Simulation summary

At the r2SCAN-L level, Ag4Al3 (space group R3m) (remark: doubtful) shows a density of states N(E) averaged over approximately EF ± 0.4 eV of 0.259 states/eV per atom.
According to r2SCAN meta-GGA, V5Se4 (space group No. 87) has a density of states N(E) averaged over approximately EF ± 0.4 eV of 0.712 states/eV per atom.
At the AM05 level, a Ca atom occupying a Sr lattice site (Ca_Sr) in SrRh2B2N (space group No. 139) (1 out of 5) shows a density of states N(E) averaged over approximately EF ± 0.4 eV of 0.306 states/eV per atom.
At the HSE06 hybrid DFT level, a Ga atom occupying a Si lattice site (Ga_Si) (3-fold site) in La2CuSi2 (space group No. 12) (1 out of 12) shows a density of states N(E) averaged over approximately EF ± 0.4 eV of 0.475 states/eV per atom.
According to r2SCAN meta-GGA, a Cd atom occupying an Ag lattice site (Cd_Ag) in PtAg2Cu3 (space group No. 47) (1 out of 12) has a density of states N(E) averaged over approximately EF ± 0.4 eV of 0.312 states/eV per atom.
At the r2SCAN+rVV10 level, Ta3TiV2C6 (space group No. 156) shows a density of states N(E) averaged over approximately EF ± 0.4 eV of 0.391 states/eV per atom.
According to AM05, a Ga atom occupying a Fe lattice site (Ga_Fe) in Ba3Fe2InO9 (space group No. 164) (1 out of 4) has a density of states N(E) averaged over approximately EF ± 0.4 eV of 0.396 states/eV per atom, a spin polarization near EF of -4.99 %, a total spin magnetic moment of the cell of 9.688 Bohr magnetons and a largest on-site spin moment of 2.390 Bohr magnetons.
According to r2SCAN meta-GGA, a neutral vacancy on the Ir sublattice (V_Ir) (site 2 of 2) in TaWIr6 (space group No. 123) (32-atom simulation cell) has a density of states N(E) averaged over approximately EF ± 0.4 eV of 0.423 states/eV per atom.
According to r2SCAN meta-GGA, Hf5VNb2Co4 (space group I4/mmm) has a density of states N(E) averaged over approximately EF ± 0.4 eV of 0.640 states/eV per atom, a spin polarization near EF of 25.01 % and a largest on-site spin moment of 1.565 Bohr magnetons.
According to WC, a Ge atom occupying a Ga lattice site (Ge_Ga) in D03 Fe3Ga (space group No. 225) (1 out of 8) has a density of states N(E) averaged over approximately EF ± 0.4 eV of 1.002 states/eV per atom, a spin polarization near EF of -34.14 %, a total spin magnetic moment of the cell of 49.25 Bohr magnetons and a largest on-site spin moment of 2.451 Bohr magnetons.
According to HSE06 hybrid DFT, a Ti atom occupying a Ca lattice site (Ti_Ca) in CaPd6Bi (space group No. 123) (1 out of 4) has a density of states N(E) averaged over approximately EF ± 0.4 eV of 0.256 states/eV per atom.
At the HSE06 hybrid DFT level, Li3BaNb4O12 (space group Im-3) shows a density of states N(E) averaged over approximately EF ± 0.4 eV of 0.126 states/eV per atom.
At the BEEF-vdW level, Nb2WMo4 (space group No. 160) shows a density of states N(E) averaged over approximately EF ± 0.4 eV of 0.529 states/eV per atom.
At the rVV10 level, V5W3 (space group No. 65) shows a density of states N(E) averaged over approximately EF ± 0.4 eV of 1.196 states/eV per atom.
According to HSE06 hybrid DFT, a neutral vacancy on the Sc sublattice (V_Sc) (site 2 of 2) in ordered ScHf0.75Zr0.25N2 (space group No. 166) (32-atom simulation cell) has a density of states N(E) averaged over approximately EF ± 0.4 eV of 0.157 states/eV per atom.
According to r2SCAN meta-GGA, Ti2NAs (space group No. 194) has a density of states N(E) averaged over approximately EF ± 0.4 eV of 0.355 states/eV per atom.